Computed values

Within PBEsol, Sc substituting for Al at the Σ3 (112)[1-10] symmetric tilt grain boundary in L12 Al3Sc (solute coverage 0.61 atoms/nm²) (remark: not checked against measurements) is found to have an E<sub>seg</sub> (best site, relative to the matching site in bulk Al<sub>3</sub>Sc, negative if bound) of -1.70 eV.